crystal, space group, case, theory, remark, result, experiment
ZrTiSe3Te, "P3m1, no. 156", "gallium replacing titanium (Ga_Ti), site fraction 1/4", r²SCAN+D3(BJ), -, electronic density of states near the Fermi level (within about 0.4 eV) 0.199 states/eV per atom, -
V2Ru3Fe3, "R3m, no. 160", "chromium replacing vanadium (Cr_V) (14-fold site), site fraction 1/8", r²SCAN, doubtful, electronic density of states near the Fermi level (within about 0.4 eV) 0.582 states/eV per atom; near-E_F spin polarization 3.87 %; net spin magnetisation per cell 39.67 Bohr magnetons; largest local spin magnetic moment μ_spin 3.170 Bohr magnetons, -
Ti5NbNi6Ag3, "Cm, no. 8", large pair separation, r²SCAN, -, electronic density of states near the Fermi level (within about 0.4 eV) 0.771 states/eV per atom, -
CaScS2, "R-3m, no. 166", "cadmium replacing calcium (Cd_Ca), site fraction 1/7", r²SCAN, -, electronic density of states near the Fermi level (within about 0.4 eV) 0.444 states/eV per atom, -
Hf6PtAl2, "P-62m, no. 189", "neutral interstitial hydrogen (H_i), calculated in a cell of 27 atoms", r²SCAN, -, electronic density of states near the Fermi level (within about 0.4 eV) 0.683 states/eV per atom, -
Sr3Ti2AlO9, "P-3m1, no. 164", "tungsten replacing titanium (W_Ti), site fraction 1/6", r²SCAN+D3(BJ), -, electronic density of states near the Fermi level (within about 0.4 eV) 0.252 states/eV per atom, -
Ti2V2CN3, "R-3m, no. 166", -, vdW-DF, -, electronic density of states near the Fermi level (within about 0.4 eV) 0.605 states/eV per atom, -
Pt2Al3, "P-3m1, no. 164", "yttrium replacing platinum (Y_Pt), site fraction 1/12", rVV10, -, electronic density of states near the Fermi level (within about 0.4 eV) 0.222 states/eV per atom, -
Y2Pt4Ge3Si, "P-4m2, no. 115", "neutral vacant germanium site (Va_Ge) (4-fold site), calculated in a cell of 30 atoms", HSE06, -, electronic density of states near the Fermi level (within about 0.4 eV) 0.387 states/eV per atom, -
RuIr3, "Pm-3m, no. 221", "neutral interstitial boron (B_i), calculated in a cell of 32 atoms", r²SCAN+SOC, -, electronic density of states near the Fermi level (within about 0.4 eV) 0.868 states/eV per atom, -
SrMg6Al2, "P4/mmm, no. 123", "potassium replacing strontium (K_Sr), site fraction 1/4", rev-vdW-DF2, -, electronic density of states near the Fermi level (within about 0.4 eV) 0.424 states/eV per atom, -
Ta2Mo2SSe6I, "Cm, no. 8", large pair separation, HSE06+D3(BJ), "doubtful: the average over energy may be far from the value at the Fermi level itself, and can even change the other way", electronic density of states near the Fermi level (within about 0.4 eV) 0.278 states/eV per atom, -
NbMo7, "P4/mmm, no. 123", -, GAM, -, electronic density of states near the Fermi level (within about 0.4 eV) 0.538 states/eV per atom, -
MnNi4, C2/m, -, vdW-DF2, -, electronic density of states near the Fermi level (within about 0.4 eV) 1.766 states/eV per atom; near-E_F spin polarization -20.80 %; largest local spin magnetic moment μ_spin 1.658 Bohr magnetons, "Ni0.8Mn0.2 (alloy): ordered moment 0.98 μB (for Mn, 96 K, in 20 kOe field, neutron diffuse scattering)"
Sn2S3Te, "P3m1, no. 156", "neutral vacant tellurium site (Va_Te), calculated in a cell of 24 atoms", r²SCAN+D3(BJ), -, electronic density of states near the Fermi level (within about 0.4 eV) 0.266 states/eV per atom, -
Pt3Cu2Al3, "P4mm, no. 99", "neutral interstitial hydrogen (H_i), calculated in a cell of 32 atoms", optB88-vdW, -, electronic density of states near the Fermi level (within about 0.4 eV) 0.354 states/eV per atom, -